| crystal | case | theory | remark | result |
|---|---|---|---|---|
| amorphous Zn2SiO4 network | reaction Zn-O + CH3OH → Zn-OCH3 + H-O of one molecule with one Zn-O bond, single 1.94 Å bond chosen for a low TS, attacked Zn in ZnO_4 coordination, leaving O in OSi_1Zn_2 coordination with angles of 91° and 164° to the bond, in the product | r2SCAN+rVV10 | a learned potential made the glass; other bonds change too; the attacked bond doesn't fully break | Bader charge of the attacked Zn 1.39 e; Bader charge of the leaving O -1.49 e; Bader charge of the molecule's O -1.20 e; Bader charge of the transferred H 0.66 e |
| amorphous InGaZnO4 | reaction Zn-O + NH3 → Zn-NH2 + H-O of one molecule with one Zn-O bond, at one 1.95 Å bond picked for a low transition state and for a low product, with the attacked Zn bonded to 4 O, and the leaving O to 2 Zn, 1 Ga and 1 In at angles of 90°, 104° and 157° to the bond, in the product | r2SCAN+rVV10 | a learned potential made the glass; other bonds change too; the attacked bond doesn't fully break | Bader charge of the attacked Zn 1.32 e; Bader charge of the leaving O -1.30 e; Bader charge of the molecule's N -1.29 e; Bader charge of the transferred H 0.64 e |